| Formula | Symmetry | System | Method | Result |
|---|---|---|---|---|
| Pd5CuSn2 | Pbam | neutral Pd vacancy (site 3 of 3), 32-atom cell | r2SCAN+SOC | density of electronic states g(E) within roughly 0.4 eV on either side of the Fermi level 0.364 states/eV per atom |
| Sr2AlNbO6 | I4/m | Cl substituting for O (site 1 of 2), 1 in 24 | PBEsol | substitution energy E_sub 4.78 eV |
| Cd4HgSeTe4 | I-4 | - | HSE06 | theoretical widest DOS gap near the Fermi level E_F 1.166 eV; theoretical ε(lowest unoccupied) − ε(highest occupied) 1.166 eV |
| sinoite (disilicon dinitride oxide) | - | Ir on the Si site, sublattice concentration 1/24 | HSE06 | lattice parameter a 8.950 angstrom; unit-cell edge length b 5.522 angstrom; c lattice constant 4.867 angstrom; mean distance between the dopant and its 4 nearest neighbours 1.931 angstrom; change in average atomic volume 1.147 % |